DFT results

Calculations on LiSr2NH2 in Pnma with r²SCAN yield a rms displacement at 298 K (Li, a) of 0.136 Å, a rms displacement at 298 K (Li, b) of 0.140 Å, a rms displacement at 298 K (Li, c) of 0.127 Å, a rms displacement at 298 K (Sr, a) of 0.093 Å, a rms displacement at 298 K (Sr, b) of 0.090 Å and a rms displacement at 298 K (Sr, c) of 0.121 Å.
Calculations on Ca1 Ni2 O5 in Pmmn, no. 59 with r2SCAN+U yield a rms displacement at 298 K (Ca, a) of 0.075 Å, a rms displacement at 298 K (Ca, b) of 0.126 Å, a rms displacement at 298 K (Ca, c) of 0.093 Å, a rms displacement at 298 K (Ni, a) of 0.067 Å, a rms displacement at 298 K (Ni, b) of 0.065 Å and a rms displacement at 298 K (Ni, c) of 0.081 Å.